## boundary diffusion of C along the Σ13 (510)[001] symmetric tilt GB in body-centered cubic Mo
DFT-PBEsol results
remark: the same calculation in r2SCAN missed its lab check
segregation energy from its most stable site in bulk Mo (negative if bound): -2.66 eV